Computed values

DFT-r2SCAN gives the hcp Ru(0001) / 3.5 Cl atoms per nm² / hcp Ru(0001) junction (listed from the bottom up, close-packed rows parallel) (remark: an idealized interface; a lower structure may exist) a chlorine net Bader charge per unit area of -1.8 e/nm².
DFT-r2SCAN gives an interlayer of chlorine (11.5 atoms/nm²) sandwiched between two (111) surfaces of L1_2-ordered Al3Sc (from bottom to top, no twist between close-packed directions, aligned leads) (remark: an idealized interface; a lower structure may exist) a chlorine net Bader charge per unit area of -8.6 e/nm².
DFT-r2SCAN predicts that the bcc Mo(110) / 7.5 Cl atoms per nm² / CsCl-type NiAl(110) junction (layers listed bottom to top, 9:6 commensurate supercell, up to 2.5% strain, close-packed directions misaligned by 16° between successive crystals) (remark: an idealized interface) has a chlorine net Bader charge per unit area of -5.0 e/nm².
DFT-r2SCAN gives the C54 TiSi2(001) / 7.7 Cl atoms per nm² / bcc Mo(110) junction (layers listed bottom to top, 4:11 surface-cell match, strain up to 2%, close-packed rows of each crystal rotated 13° from those of the previous one, a < b < c setting) (remark: an idealized interface; a lower structure may exist) a chlorine net Bader charge per unit area of -5.4 e/nm².
DFT-r2SCAN predicts that the C49 ZrSi2(001) / 7.3 Cl atoms per nm² / C49 ZrSi2(001) junction (listed from the bottom up, close-packed rows parallel) (remark: an idealized interface; a lower structure may exist) has a chlorine net Bader charge per unit area of -5.1 e/nm².
DFT-r2SCAN gives the C54 TiSi2(001)/Cl/C54 TiSi2(001) stack with an interfacial Cl coverage of 11.9 atoms/nm² (close-packed rows parallel across the stack, lowermost layer listed first, axes a, b, c in order of increasing length) (remark: an idealized interface; a lower structure may exist) a chlorine net Bader charge per unit area of -7.8 e/nm².